DFT results

With LAK on r²SCAN geometries, we obtain for a Ga atom (bonded to 4 O; to 5 O without the defect; 2.13 Å from the defect) at an O vacancy (charge 0; the missing O was bonded to 2 In and 2 Ga; nearest metals In at 2.1 Å, In at 2.1 Å, Ga at 2.1 Å, Ga at 2.4 Å and In at 3.5 Å) in amorphous In-Ga-Zn oxide (In:Ga:Zn = 3:2:1) (remark: such values missed their lab check; a learned potential made the glass) a C_Q(⁷¹Ga) of 10.4 MHz. With r²SCAN+rVV10, we obtain for Li/In co-substituted wurtzite ZnO with cation-site fractions of 8.33% Li and 8.33% In (stress-free, one quasi-random Zn40Li4In4O48 cell) (remark: not checked against measurements) a static dielectric tensor component ε11 = ε22 at constant strain (3 ∥ c) of 9.17 and an ε33^S (static) of 10.95. With DFT-PBEsol, we obtain for Cl on an interstitial site at the 1/2⟨111⟩ dislocation of screw character in W in Im3̄m (Burgers vector 1/2⟨111⟩, line along ⟨111⟩, one defect per 8.2 Å of line) (remark: the same calculation in r2SCAN missed its lab check) a defect–dislocation binding energy, positive for attraction of 4.12 eV. Calculations on diffusion of the O vacancy along the (001) twin boundary in monoclinic HfO2 (charge +2) with DD-PBE0 (remark: not checked against measurements; no finite-size charge correction) yield a migration activation energy Ea,m parallel to [100] of 1.30 eV, a migration activation energy Ea,m parallel to [010] of 1.27 eV and a lowest activation energy for migration along the boundary minus that in the bulk of 0.43 eV. With PBEsol ΔSCF on HSE06 geometries, we obtain for the mean line of the regular Hf atoms inside the amorphous Hf0.5Zr0.5O2 in a stack of Hf0.5Zr0.5O2/SiO2 on Si(001) (remark: one small model of the interface) a difference of the Hf 4f binding energy from that of gaseous HfF4 (the solid's counted from the valence band maximum of Si, and the gas's from the vacuum level) of -8.05 eV. With HSE06 (partly with r²SCAN force constants) + T-matrix and Boltzmann transport, we obtain for Te replacing As (TeAs) in ZB GaAs (charge +1, no free-carrier scattering, 1e20 defects/cm³) (remark: the same calculation in r2SCAN missed its lab check on dopants that give free carriers; the defect's scattering is probably a little low) a κL (300 K, boundary MFP 20 nm) of 6.38 W/(m K), a κL (300 K, boundary MFP 100 nm) of 13.5 W/(m K) and a κL (300 K, boundary MFP 1000 nm) of 24.3 W/(m K). Calculations on the dissociation of adsorbed RuO₂ into adsorbed RuO and O on Si-precovered Ru(0001) (15.7 Si atoms per nm²) (1.02 nm² cell) with harmonic transition-state theory on RPBE//rev-vdW-DF2 (remark: the layer is metastable; no saddle was found on the path) yield a decadic logarithm of the forward rate coefficient in s⁻¹ at 200 °C of 12.1, a decadic logarithm of the forward rate coefficient in s⁻¹ at 300 °C of 12.5, a decadic logarithm of the forward rate coefficient in s⁻¹ at 400 °C of 12.7, a base-10 logarithm of the per-site reverse rate constant in s⁻¹ at 300 °C and unit coverages of 9.5 and a log10 γ at 300 °C, γ = reaction probability per gas-surface collision of 0.0. Calculations on the gas-phase dissociative ionization e⁻ + ZnMe(OPh) → ZnMe + OPh⁺ + 2 e⁻ with ωB97M-V//ωB97X-D3(BJ) (remark: not checked against measurements) yield an Eth (thermochemical, 0 K) of 11.73 eV.